First-principles data

Task: estimate the DFT-r2SCAN result for a nearest-neighbor Nᵢ–Nᵢ pair in c-Si (C2h center carrying a charge of 0).
Answer: mean distance from N to 3 Si neighbours (for the other of the defect's two N, 64-site cell, one k-point) 1.739 Å, mean distance from N to 3 Si neighbours (for one of the defect's two N, 64-site cell, one k-point) 1.739 Å and net spin moment 0 μB